{"compound": "HfCl4 on anatase TiO2(101) after fluorination to 5.2 terminal and 5.2 bridging F per nm²", "system": "undissociated, 0.86 molecules/nm²", "method": "r²SCAN+rVV10", "remark": "not checked against measurements", "adsorption energy, negative when adsorption is favourable [eV]": -0.55}
{"compound": "layered hexagonal (held flat) AlN with Mg on 8.33% of the cation sites and Ti on 8.33% of the cation sites", "system": "clamped to the wurtzite phase's (0001) plane at 0% biaxial strain, one quasi-random Al40Mg4Ti4N48 cell", "method": "DFT-LDA", "remark": "the same calculation in HSE06 missed its lab check", "theoretical VBM–CBM gap (counting any defect levels) [eV]": 1.00}